{"formula": "MgCoCu2B", "sg": "P4/mmm", "xc": "PBEsol", "frequency of the lowest Γ-point optical mode (negative values denote imaginary frequencies) [cm^-1]": -27.04}
{"formula": "B3AlNAs3", "sg": "P3m1", "xc": "GFN1-xTB (tight binding)", "frequency of the lowest Γ-point optical mode (negative values denote imaginary frequencies) [cm^-1]": -330.4}
{"formula": "Fe2Pt2PdNi", "sg": "P4mm", "xc": "PET-OMat-S (machine-learned potential)", "frequency of the lowest Γ-point optical mode (negative values denote imaginary frequencies) [cm^-1]": 78.69}
{"formula": "rhombohedral CoLa2MnO6", "xc": "PBEsol", "frequency of the lowest Γ-point optical mode (negative values denote imaginary frequencies) [cm^-1]": 39.60}
{"formula": "Mg2Hf2Nb", "sg": "I4/mmm", "xc": "PET-OMat-S (machine-learned potential)", "remark": "doubtful: it relaxed to a cell whose proportions differ from the given one's by over 8%", "frequency of the lowest Γ-point optical mode (negative values denote imaginary frequencies) [cm^-1]": 62.30}
{"formula": "GaAl2PAs2", "sg": "Imm2", "case": "-3% biaxial strain in the (100) plane", "xc": "PBEsol", "frequency of the lowest Γ-point optical mode (negative values denote imaginary frequencies) [cm^-1]": 86.16, "orientationally averaged electronic relative permittivity εr,∞": 9.998, "zero-frequency electronic refractive index (directional average)": 3.162}
{"formula": "Sc6GeTe3Se2", "sg": "C2/m", "xc": "PBEsol", "frequency of the lowest Γ-point optical mode (negative values denote imaginary frequencies) [cm^-1]": 73.67}
{"formula": "SrCdSCl2", "sg": "P2/m", "xc": "rVV10", "frequency of the lowest Γ-point optical mode (negative values denote imaginary frequencies) [cm^-1]": 24.45}
{"formula": "Sc2S2Te", "sg": "P-3m1", "xc": "r²SCAN", "frequency of the lowest Γ-point optical mode (negative values denote imaginary frequencies) [cm^-1]": 77.28}
{"formula": "Mn2Fe3Pt5", "sg": "P4/mmm", "xc": "MACE-MPA-0 (machine-learned potential)", "remark": "not the ground state", "frequency of the lowest Γ-point optical mode (negative values denote imaginary frequencies) [cm^-1]": 45.69}
{"formula": "Cu2CdGeSe2Te2", "sg": "Fmm2", "xc": "PET-OMAD-S (machine-learned potential)", "frequency of the lowest Γ-point optical mode (negative values denote imaginary frequencies) [cm^-1]": 40.81}
{"formula": "Ni6Al5Pb", "sg": "Cmmm", "xc": "MACE-MPA-0 (machine-learned potential)", "frequency of the lowest Γ-point optical mode (negative values denote imaginary frequencies) [cm^-1]": 60.26}
{"formula": "KIn2GaI4", "sg": "P2/m", "xc": "r²SCAN", "frequency of the lowest Γ-point optical mode (negative values denote imaginary frequencies) [cm^-1]": -32.57}
{"formula": "Ni3Ag2Cu2", "sg": "I4mm", "xc": "SevenNet-l3i5 (machine-learned potential)", "frequency of the lowest Γ-point optical mode (negative values denote imaginary frequencies) [cm^-1]": 59.82}
{"formula": "YPt2B2C", "sg": "I4/mmm", "xc": "PBEsol", "frequency of the lowest Γ-point optical mode (negative values denote imaginary frequencies) [cm^-1]": 64.22}
{"formula": "BaSrSn2Se4", "sg": "P2/m", "xc": "PBEsol", "frequency of the lowest Γ-point optical mode (negative values denote imaginary frequencies) [cm^-1]": 23.23}
{"formula": "Ga5N3P2", "sg": "R3m", "xc": "SevenNet-l3i5 (machine-learned potential)", "frequency of the lowest Γ-point optical mode (negative values denote imaginary frequencies) [cm^-1]": 55.64}
{"formula": "Mg2HfAl", "sg": "P4/mmm", "xc": "HSE06", "frequency of the lowest Γ-point optical mode (negative values denote imaginary frequencies) [cm^-1]": 183.8}
{"formula": "Mo2RhCu5", "sg": "Amm2", "xc": "PET-OMat-S (machine-learned potential)", "frequency of the lowest Γ-point optical mode (negative values denote imaginary frequencies) [cm^-1]": 60.38}
{"formula": "Fe7Co", "sg": "Pmmm", "xc": "PET-OMat-S (machine-learned potential)", "frequency of the lowest Γ-point optical mode (negative values denote imaginary frequencies) [cm^-1]": 113.1}
{"formula": "HgGaBr4", "sg": "P-1", "xc": "PET-OMAD-S+D3(BJ) (machine-learned potential)", "frequency of the lowest Γ-point optical mode (negative values denote imaginary frequencies) [cm^-1]": 21.83}
{"formula": "MgSc2Rh", "sg": "P4/mmm", "xc": "vdW-DF3-opt2", "frequency of the lowest Γ-point optical mode (negative values denote imaginary frequencies) [cm^-1]": 127.7}
{"formula": "Pt5PbGe", "sg": "P4/mmm", "xc": "PBEsol", "frequency of the lowest Γ-point optical mode (negative values denote imaginary frequencies) [cm^-1]": 58.95}
{"formula": "La2SnCl2", "sg": "R-3m", "xc": "optPBE-vdW", "frequency of the lowest Γ-point optical mode (negative values denote imaginary frequencies) [cm^-1]": 70.20}
{"formula": "Sr2ZnO3", "sg": "P-3m1", "xc": "SevenNet-0+D3(BJ) (machine-learned potential)", "frequency of the lowest Γ-point optical mode (negative values denote imaginary frequencies) [cm^-1]": 41.25}
{"formula": "CaCu2In", "sg": "R-3m", "xc": "PBEsol", "frequency of the lowest Γ-point optical mode (negative values denote imaginary frequencies) [cm^-1]": 61.23}
{"formula": "ordered Cr2Al0.5Ga0.5", "sg": "Cmmm", "xc": "PET-OMat-S (machine-learned potential)", "frequency of the lowest Γ-point optical mode (negative values denote imaginary frequencies) [cm^-1]": 172.0}
{"formula": "Sn5Ge4Si3", "sg": "P3m1", "xc": "PET-OMat-S (machine-learned potential)", "frequency of the lowest Γ-point optical mode (negative values denote imaginary frequencies) [cm^-1]": 26.49}
{"formula": "InAu2Sb", "sg": "P21/m", "xc": "PET-OMat-S (machine-learned potential)", "frequency of the lowest Γ-point optical mode (negative values denote imaginary frequencies) [cm^-1]": 36.53}
{"formula": "Sc2S2Se", "sg": "Immm", "xc": "PBEsol", "frequency of the lowest Γ-point optical mode (negative values denote imaginary frequencies) [cm^-1]": 69.31, "orientationally averaged electronic relative permittivity εr,∞": 9.291, "zero-frequency electronic refractive index (directional average)": 3.048}
{"formula": "Ru5NiSi6", "sg": "C2/m", "xc": "MACE-MPA-0 (machine-learned potential)", "frequency of the lowest Γ-point optical mode (negative values denote imaginary frequencies) [cm^-1]": 80.15}
{"formula": "SiP4Se7", "sg": "P-3m1", "xc": "BEEF-vdW", "frequency of the lowest Γ-point optical mode (negative values denote imaginary frequencies) [cm^-1]": -150.4}